Computed values

* TaW3S2Se6 (P-6m2): r²SCAN+D3(BJ) a-axis lattice constant 3.301 Å, c lattice constant 25.75 Å
* Zr3C, film, in (11-20) orientation,, about 8 Å thick, with titanium in place of the outermost zirconium: HSE06 density of states within about 0.2 eV of the Fermi energy 0.723 states/eV per atom
* Ti3Rh2NiGaAl2 (Amm2), neutral Ti vacancy (site 2 of 2), 27-atom cell: SOGGA11 density of states within about 0.4 eV of the Fermi energy 0.651 states/eV per atom
* V3W3Cr2 (Immm), (010)-oriented surface, 6.4 Å slab: GAM density of states within about 0.2 eV of the Fermi energy 1.195 states/eV per atom
* Rh3Zn (R-3m), In substituting for Zn (site 2 of 2), 1 in 9: r²SCAN+SOC (remark: doubtful: it includes the strain energy of another functional's geometry) substitutional energy -0.01 eV
* LaAgMoWO8 (I-4): r2SCAN energy relative to the composition-weighted average of LaAgMo2O8 and LaAgW2O8 in their I-4 forms -1.358 meV per atom
* TiSn2TaS8, two-dimensional crystal: TASK density of states within about 0.4 eV of the Fermi energy 0.198 states/eV per atom
* PdAuIn4 (P4/mmm), (101)-oriented surface, 3.7 Å slab: r2SCAN average nearest-neighbor distance 2.714 Å, vertical distance between the film's topmost and bottommost nuclei 1.614 Å, shortest interatomic distance 2.689 Å
* MnIr2Al4, film, in (0001) orientation,, approximately 13 Å thick, indexed in the ordered unit cell, with Sn on the outermost Al sites: PBEsol+DMFT maximum dynamically screened moment of a d shell in the paramagnetic state 2.985 μB, largest equal-time local magnetic moment of any d shell 3.241 μB
* GeBiSbTe4 (P2), neutral point defect Te_{i}, vs. pure elements, 28 atoms/cell: PBEsol formation energy E_f 0.60 eV
* CrAsSe (P213): MACE-MPA-0 (machine-learned potential) arithmetic mean of the Voigt and Reuss shear moduli 40.11 GPa, Young's modulus (Voigt–Reuss–Hill average) 98.88 GPa, stiffness matrix element C11 136.2 GPa, stiffness matrix element C12 24.32 GPa, stiffness matrix element C44 32.03 GPa, ν_VRH 0.233
* Sc4FeZn3 (P4/mmm), (110)-oriented surface, 6.8 Å slab: PBEsol+DMFT maximum dynamically screened moment of a d shell in the paramagnetic state 0.754 μB, largest equal-time local magnetic moment of any d shell 1.874 μB, quasiparticle mass enhancement factor m*/m_b 1.210
* YFeF6 (C2/m), (100)-oriented surface, 5.2 Å slab: HISS IP 11.36 eV
* ordered Ge2.5Si4.5C (Pm): HSE06 computed E_gap (HOMO-LUMO) 0.119 eV
* TiNb2Ge (Cmcm): r²SCAN+D3(BJ)-ATM formation energy -0.31 eV/atom
* CsAgCdTe2 (I-4m2): HSE06 computed lowest direct bandgap 1.774 eV